Crystal	Case	Method	Remark	Result
TiSi₂(001) (Strukturbericht C54, clean surface)	S atom (bonded to 2 Si and Ti of the surface) of reacted SOCl2 (split into S (on Si and Ti), O (on Si and Ti) and 2 × Cl (on Ti)), coverage 0.64 × 10¹⁴ cm⁻²	r2SCAN ΔSCF on r2SCAN+rVV10 geometries	not checked against measurements; the thin slab distorts; the surface is metastable, as it has a lower form; other products may be lower	S 2p3/2 CLS after adding the surface's pre-adsorption work function (ref. S bonded to O and 2 Cl in SOCl₂ gas) -8.49 eV; initial-state part of the S 2p3/2 shift (relative to S bonded to O and 2 Cl in gaseous SOCl2, after adding the adsorbate-free surface's work function) -4.93 eV; final-state (screening) part of the S 2p3/2 shift (relative to S bonded to O and 2 Cl in gaseous SOCl2, after adding the adsorbate-free surface's work function) -3.56 eV
hydroxylated monoclinic ZrO2(-111), with 4.5 bridging OH per nm²	S atom (in OS; bonded to O, and to 2 O of the surface) of reacted SOCl2 (split into OS (on O and Zr), HCl (with H from the slab, on Zr) and Cl (on Zr)), coverage 0.75 per nm²	HSE06 ΔSCF on r2SCAN+rVV10 geometries	not checked against measurements; other products may be lower	S 2p3/2 core-level binding energy shift ΔEB referenced to S coordinated by O and 2 Cl in the free SOCl₂ molecule -2.10 eV
bare monoclinic HfO2(-111)	S atom (bonded to H and C, and to Hf of the surface; donating an H bond to O) of intact adsorbed BuSH, coverage 0.76 per nm²	r2SCAN ΔSCF on r2SCAN+rVV10 geometries	not checked against measurements	core-level S 2p3/2 binding-energy shift (relative to S bonded to H and C in gaseous BuSH) -0.63 eV; initial-state part of the S 2p3/2 shift (relative to S bonded to H and C in gaseous BuSH) 0.99 eV; final-state (screening) part of the S 2p3/2 shift (relative to S bonded to H and C in gaseous BuSH) -1.62 eV
low-cristobalite SiO₂ (101) facet carrying trimethylsilyloxy groups at 2.4/nm² and OH at 2.4/nm²	S atom (bonded to C and Si of the surface) of reacted atomic S (turned into CH3S (with CH3 from the slab, on Si)), coverage 0.61 × 10¹⁴ cm⁻²	HSE06 ΔSCF on r2SCAN+rVV10 geometries	not checked against measurements; one of several forms of this termination; other products may be lower	sulfur 2p3/2 core-electron binding energy shift (ΔCEBE) from S bonded to 2 H in gaseous H₂S -2.99 eV